Calculated properties

hybrid DFT (HSE06) gives Ca2ZnAsN (space group P21/m) a total magnetic moment per atom of 0.0 Bohr magnetons per atom.

r2SCAN+rVV10 gives As8S3 (space group R-3m) a total magnetic moment per atom of 0.0 Bohr magnetons per atom.